Calculated properties

DFT (PBEsol) predicts that Zn6AuNi5 (Pmmm, No. 47) ([100] axis strained uniaxially by -0.5%) has an a of 3.366 Å, a lattice parameter b of 5.363 Å, a unit-cell parameter c of 8.048 Å, a ρ_calc of 10.09 g/cc, a mean nearest-neighbor separation of 2.506 Å and a shortest Zn nearest-neighbour distance of 2.475 Å.
DFT (PBEsol) predicts that MnCdPI (Cm, No. 8) (under biaxial strain of -2% in the (001) plane) (remark: doubtful) has an a of 6.490 Å, a unit-cell parameter c of 7.952 Å, a mean nearest-neighbor separation of 2.497 Å, a shortest P nearest-neighbour distance of 2.333 Å, a distance from phosphorus to the furthest atom in its first coordination sphere of 2.655 Å and an ε⊥ (normal to the (001) plane) of 1.664 %.